DFT results

According to DFT-PBEsol, the band of the symmetric C-H stretch of CH3 bonded to Si (3 modes per cell) at the reacting site before the step O-SiMe3* + GaMe3 → O-GaMe2* + SiMe4 (earlier: SiMe3(NMe2) binds at O-H and loses NMe2 as HNMe2) on hydroxylated (101) face of α-cristobalite SiO2 with 4.9 OH nm⁻² present as single silanols (1.6 nm² per periodic cell) has an avg. bond length (stretching bonds) of 1.104 Å.
At the r2SCAN+rVV10 level, the band of the C-H stretch of CH3 bonded to Ga and Mo (the lower in wavenumber of 2 such; one mode per cell) at the reacting site after the step GaMe3 → GaMe2* + Me* on bare Mo(110) surface (1.1 nm² per periodic cell) (remark: the product may have lower forms) shows an avg. bond length (stretching bonds) of 1.107 Å and a Cartesian spring constant between the bonded atoms along the internuclear axis of 25.5 eV/Å².
According to r2SCAN+rVV10, the band of the Si-Cl stretch of Cl bonded to Si (one mode per cell) at the reacting site after the step SiMe3Cl → SiMe3* + Cl* on bare p(2x2) Si(100) slab with buckled Si–Si dimers (1.2 nm² per periodic cell) (remark: the product may have lower forms) has an avg. bond length (stretching bonds) of 2.089 Å and a Cartesian spring constant between the bonded atoms along the internuclear axis of 12.7 eV/Å².
At the r2SCAN+rVV10 level, the band of the O-H stretch of hydrogen-bonded OH bonded to three Hf (one mode per cell) at the reacting site after the step O-H* + O-MoO2Cl* → (O)2MoO2* + HCl (earlier: MoO2Cl2 binds at O-H and loses Cl as HCl) on HfO2(-111) (monoclinic, hydroxylated, terminal OH 2.3/nm², bridging OH 2.3/nm²) (1.3 nm² per periodic cell) (remark: other bonds also changed, which the equation doesn't show; the product may have lower forms) shows an avg. bond length (stretching bonds) of 0.973 Å, a Cartesian spring constant between the bonded atoms along the internuclear axis of 44.6 eV/Å² and a H···O H-bond distance of 2.03 Å.
At the rev-vdW-DF2 level, the band of the C-H stretch of CH3 bonded to C (the higher in wavenumber of 2 such; one mode per cell) at the reacting site after the step ZnEt2 → ZnEt* + Et* on Ru(0001), with a quarter layer of O in hcp hollows (2×2) (1.0 nm² cell) (remark: the product may have lower forms) shows an avg. bond length (stretching bonds) of 1.106 Å.
At the DFT-PBEsol level, the band of the N-H stretch of hydrogen-bonded NH bonded to two Si (one mode per cell) at the reacting site after the step O-H* + Hf(NMe2)4 → O-Hf(NMe2)3* + HNMe2 on OH/NH-terminated β-Si3N4(0001) (6.0 OH nm⁻², 6.0 NH nm⁻²) (1.5 nm² per periodic cell) (remark: the product may have lower forms) shows an avg. bond length (stretching bonds) of 1.028 Å.